r2SCAN ΔSCF on r2SCAN+rVV10 geometries run on bare monoclinic HfO2(001), surface Hf atom (bonded to 5 O, and to F and Xe of the adsorbate; 1.0 Å below the adsorbate-free surface's top heavy atom) beside reacted XeF2 (split into Xe (on Hf) and 2 × F (on Hf)), coverage 0.95 per nm² (remark: its lab check passed, but had no case like this; the surface is metastable, as it has a lower form; other products may be lower; less sure for a transition metal in a compound) finished: hafnium 4f7/2 core-electron binding energy shift (ΔCEBE) from the same level in the substrate = 0.24 eV, initial-state contribution to the substrate-referenced hafnium 4f7/2 binding-energy shift = 0.06 eV, Hf 4f7/2 final-state shift vs. the substrate line = 0.18 eV